{"formula": "a parallel bilayer of WSi2N4 midway between AbBcBbA BcCaCcB and AbBcBbA CaAbAaC stacking", "case": "under a vertical pressure of 1 GPa, sites lettered from the bottom, anions in capitals", "xc": "r²SCAN+rVV10", "remark": "not checked against measurements", "energy (enthalpy) relative to AbBcBbA BcCaCcB stacking [meV per unit cell]": 16.28, "interlayer spacing between the facing atomic planes [Å]": 2.986}